## rhombohedral Al2CS (R3m), N_C, on 1 of 16 sublattice sites
DFT (PBE) results
lattice constant a: 3.447 Å
lattice constant c: 18.18 Å
mean distance from the doped site to its 4 nearest neighbours: 2.003 Å
change in volume per atom: -0.810 %

## CrB-type nickel monoboride, Cu_Ni, 25% Cu substitution
WC results
density of states within about 0.4 eV of the Fermi level: 0.388 states/eV per atom

## trigonal TiSnTe4 (P3m1)
rev-vdW-DF2 results
density of states within about 0.4 eV of the Fermi level: 0.596 states/eV per atom

## orthorhombic Al3As2Sb(010) slab (Imm2), 6.2 Å slab
DFT (PBEsol) results
mean distance to the nearest neighbour: 2.489 Å
distance between the film's outermost nuclei: 4.590 Å
shortest distance between two atoms: 2.453 Å

## body-centered cubic vanadium(311) slab, 5.9 Å slab
DFT (PBEsol) results
density of states within about 0.2 eV of the Fermi level: 1.669 states/eV per atom

## dhcp aluminum (P6_3/mmc), V_Al^{0} (site 1 of 2), simulation box of 36 atoms
DFT-LDA results
density of states within about 0.4 eV of the Fermi level: 0.412 states/eV per atom

## trigonal Mg3Cd3SeS5 (P31m)
LAK results
energy of mixing from MgCdS2 and MgCdSe2 in the P3m1 structure: 3.018 meV/atom

## trigonal Al2InF9 (P-3m1)
WC results
elastic Debye temperature: 535.9 K

## trigonal Li4S3O (P3m1)
DFT (PBEsol) results
density: 2.083 g/cm³
mean distance to the nearest neighbour: 2.192 Å
lattice constant a: 3.805 Å
lattice constant c: 8.899 Å
mean distance from O to its nearest neighbour: 1.743 Å
mean distance from S to its nearest neighbour: 2.017 Å

## orthorhombic TiSnS3Se (Ima2)
DFT (PBEsol) results
density of states within about 0.4 eV of the Fermi level: 0.236 states/eV per atom

## trigonal GaAlSb2 (P3m1)
DFT (PBEsol) results
calculated widest gap near the Fermi level: 0.399 eV
calculated gap between filled and empty levels: 0.399 eV

## rhombohedral BiSbTe3 (R3m), atomically thin sheet, 3-layer-thick film
r2SCAN+rVV10 results
calculated band gap: 0.5 eV

## ScCoSn (Fmmm), (110) surface, 4.6 Å film
SevenNet-0 (machine-learned potential) results
surface energy: 1.0 J/m²

## CoNi2Si6 (Immm), (100) surface, 3.8 Å film
r2SCAN meta-GGA results
work function: 4.7 eV

## W2S3Se (Cm), sheet, 3 layers
HSE06 hybrid DFT results
calculated band gap: 1.5 eV

## magnesium oxide, (10-10) surface slab, ~14 Å thick
PBE+D3(BJ) results
electron affinity: 2.5 eV